According to EAM (force field), Cu5Au3 (No. 65) (-2.4% (001) biaxial strain) has a lowest zone-center optical phonon frequency (negative if imaginary) of 52.63 1/cm.